{"compound": "AlN", "space_group": "F4̄3m", "system": "P = 12 GPa", "method": "HSE06", "electron band mass [mₑ]": 0.36}
{"compound": "C₂HgN₂Se₂", "space_group": "P2₁/c", "method": "rVV10", "electron band mass [mₑ]": 0.98}
{"compound": "PAt₃", "space_group": "R3̄", "method": "HSE06+D3(BJ)", "electron band mass [mₑ]": 0.33}
{"compound": "KBaSb", "space_group": "P-62m", "method": "AM05", "electron band mass [mₑ]": 0.16}
{"compound": "Cs₆TeSO₈F₂", "space_group": "F4̄3m", "system": "+3% equibiaxial strain in (111)", "method": "HSE06", "electron band mass [mₑ]": 0.75}
{"compound": "SeOH2", "space_group": "Pca21", "method": "r²SCAN+D3(BJ)", "electron band mass [mₑ]": 0.45}
{"compound": "Cs4RbAuO2Se", "space_group": "P4/mmm", "method": "rSCAN", "electron band mass [mₑ]": 0.90}
{"compound": "C₄H₆N₄O₃S₂", "space_group": "P1̄", "system": "(100) biaxial strain, ε∥ = -1.5%, ε⊥ = 0", "method": "HSE06+D3(BJ)", "remark": "doubtful", "electron band mass [mₑ]": 2.76}
{"compound": "Al₈C₂S₇O", "space_group": "Cm", "system": "-0.75% equibiaxial strain in (010)", "method": "r2SCAN", "electron band mass [mₑ]": 0.34}
{"compound": "K2HgSnS4", "space_group": "C2", "method": "LDA", "electron band mass [mₑ]": 0.31}
{"compound": "K₃SbO₄", "space_group": "P4̄3n", "system": "(001) biaxial strain, ε∥ = -4.5%, ε⊥ = 0", "method": "BLYP+D3", "electron band mass [mₑ]": 0.49}
{"compound": "ZnSeO₄", "space_group": "I4₁/a", "system": "at the lattice parameters of ZnMoO₄", "method": "r2SCAN", "electron band mass [mₑ]": 0.28}
{"compound": "CaNaSbCl₆", "space_group": "P312", "method": "PBEsol", "electron band mass [mₑ]": 1.13}
{"compound": "RePbF₆", "space_group": "R3̄m", "method": "PBEsol", "electron band mass [mₑ]": 1.61}
{"compound": "Bi₃S₃O₂", "space_group": "I4/mmm", "method": "rev-vdW-DF2", "electron band mass [mₑ]": 0.22}
{"compound": "Sb₂TeO₆", "space_group": "Ccce", "method": "SCAN", "electron band mass [mₑ]": 0.56}